When diantimony pentasulfide in P2_12_12 is calculated with r2SCAN meta-GGA, the electronic permittivity by r2SCAN is 6.18.
When Sr3ScRhO6 in R-3c is calculated with r2SCAN meta-GGA, the electronic permittivity by r2SCAN is 4.50.
When CaAl2CO2 in P-3m1 is calculated with r2SCAN meta-GGA, the electronic permittivity by r2SCAN is 4.51.
We ran r2SCAN meta-GGA on TlAlSe3 in Cc and found that its electronic permittivity by r2SCAN is 8.20.